Formula & Symmetry & Case & Theory & Result \\
\hline
WGe2(001) & I4/mmm, No. 139 & 16.6 Å film & revPBE & theoretical band gap 0.00 eV \\
NbSnS2Se2 & Cm, No. 8 & sheet, 1 layer & rev-vdW-DF2 & density of states within about 0.2 eV of the Fermi level 0.399 states/eV per atom \\
Ti3TaNi2Al6 & P2/m & - & DFT-PBEsol & shortest distance between two atoms 2.426 Å \\
In3PSb2(010) & Imm2, No. 44 & 20.1 Å film & DFT (LDA) & ionization potential 4.67 eV \\